Tl3Er5 (space group #140) was studied in r2SCAN+rVV10, where its average volume per atom equals 27.3 A^3/atom.

Within DFT-r2SCAN, Cu3Pd2Sr3 (space group #63) is found to have an average volume per atom of 24.0 A^3/atom.